DFT results

Formula	Space group	Case	Functional	Remark	Defect formation energy [eV]
Ag1 Al2 Ti1	P4mm	neutral missing Al atom (next to 4 Ag and 8 Al), 32-atom cell, from the pure elements	r²SCAN	-	0.29
Ba4 Pd2 Pt1	I-42d	neutral missing Pt atom, 28-atom cell, from the pure elements	r²SCAN	-	1.63
Ga4 Ir1 La2 Pt3	P-4m2	neutral missing La atom, 30-atom cell, from the pure elements	HSE	doubtful: it includes the strain energy of another functional's geometry	4.55
Al4 Ga1 In3 P8	Pm	neutral missing P atom (site 3 of 8), 32-atom cell, from the pure elements	r2SCAN+D3(BJ)	doubtful: it includes the strain energy of another functional's geometry	3.58
Al1 Ga7 N6 P2	Pm	neutral antisite Al on the Ga sublattice (site 5 of 5), 32-atom cell, from the pure elements	GGA-PBEsol	-	-1.32
Al3 In5 Sb8	Cm	neutral missing In atom (site 4 of 5), 48-atom cell, from the pure elements	r²SCAN	-	2.55
Al8 N1 P7	P-4m2	neutral antisite P on the N sublattice, 64-atom cell, from the pure elements	WC	doubtful: it includes the strain energy of another functional's geometry	1.14
Al2 Ca1 S2 Se2	Cccm	neutral missing Se atom, 56-atom cell, from the pure elements	HSE	-	3.56
As1 Fe3	Pm-3n	neutral missing Fe atom, 32-atom cell, Fe-rich	r²SCAN	-	0.65
Hf3Ta4C7	P1	neutral C vacancy (site 1 of 7), 42-atom cell, from the pure elements	r²SCAN	-	0.92
H2 K1 O2 P1	C2/c	neutral missing O atom, 24-atom cell, from the pure elements	r2SCAN+D3(BJ)-ATM	-	4.33
C1 Hf2 N5 Nb4	P3m1	neutral missing Hf atom (next to 3 C and 3 N), 48-atom cell, from the pure elements	GGA-PBEsol	-	4.51
Al1 Y4 Zn3	Pmmm	neutral missing Al atom, 32-atom cell, from the pure elements	HSE	doubtful: it includes the strain energy of another functional's geometry	1.75
Mn1 Nb6 Rh1	Pm-3	neutral antisite Mn on the Nb sublattice, 32-atom cell, from the pure elements	GGA-PBEsol	doubtful	0.43
As2 Cs2 Hg1 K2	R-3m	neutral missing Cs atom, 28-atom cell, from the pure elements	r2SCAN+rVV10	-	1.89
Ca1 Ni4 Sn2 Sr1	P-6m2	neutral missing Ni atom (7-fold site), 32-atom cell, from the pure elements	r²SCAN	-	0.23
Pt3 S2 Se2 Te2	Cm	neutral interstitial S, 36-atom cell, from the pure elements	optB88-vdW	doubtful: it includes the strain energy of another functional's geometry	1.98
Ag1 Au1 Ca2	Fm-3m	neutral missing Au atom, 32-atom cell, from the pure elements	MACE-MPA-0 (machine-learned potential)	-	1.72
Se8 Ti3 Zr1	-	neutral missing Ti atom in a sheet, 36-atom cell, from the pure elements	GGA-PBEsol	doubtful	6.14
Ba2AuGa3Ge4	P-4m2	neutral Au-on-Ga antisite (5-fold site), 40-atom cell, from the pure elements	SCAN+rVV10	doubtful: it includes the strain energy of another functional's geometry	-0.93
Ag14InSn	P4/mmm	neutral In-on-Ag antisite (site 2 of 5), 32-atom cell, from the pure elements	r2SCAN-L	doubtful: it includes the strain energy of another functional's geometry	-0.02
Mg2 Sn1 Ti1	P4/mmm	neutral missing Sn atom, 32-atom cell, from the pure elements	OFR2	doubtful: it includes the strain energy of another functional's geometry	2.66
As6 Ga6 In1 Sb1	Cm	neutral missing Ga atom (site 3 of 6), 42-atom cell, from the pure elements	LDA	doubtful: it includes the strain energy of another functional's geometry	3.44
Mg2Ga9Al	P4/mmm	neutral Ga vacancy (site 1 of 4), 24-atom cell, from the pure elements	vdW-DF2	doubtful: it includes the strain energy of another functional's geometry	-1.12
Hg1 Pb1 Te4 Zn2	Pmm2	neutral antisite Hg on the Pb sublattice, 32-atom cell, from the pure elements	r²SCAN	-	0.00
Ag5 In1 Sn1	P4/mmm	neutral antisite Sn on the Ag sublattice (12-fold site), 28-atom cell, from the pure elements	r²SCAN	doubtful	0.63
Re1 S8 V1 W2	Pmm2	neutral interstitial S, 24-atom cell, from the pure elements	SCAN+rVV10	doubtful: it includes the strain energy of another functional's geometry	2.59
Ca2AgIn	Fm-3m	neutral Ag-on-In antisite, 32-atom cell, from the pure elements	HSE	doubtful: it includes the strain energy of another functional's geometry	0.34
Cd1 Ga2 O6 Si1	P-3m1	neutral missing Cd atom, 40-atom cell, from the pure elements	optB88-vdW	doubtful: it includes the strain energy of another functional's geometry	3.92
Ga5 In3 Sb8	P3m1	neutral missing Sb atom (site 8 of 8), 48-atom cell, from the pure elements	GGA-PBEsol	doubtful	1.63
Ga1 Ni2 Pt1	I-4m2	neutral antisite Pt on the Ni sublattice (site 2 of 2), 32-atom cell, from the pure elements	GGA-PBEsol	-	0.30
Al2 Ga3 N8 Sc3	P-4	neutral antisite Sc on the Ga sublattice (site 2 of 2), 32-atom cell, from the pure elements	revTPSS	doubtful: it includes the strain energy of another functional's geometry	-1.79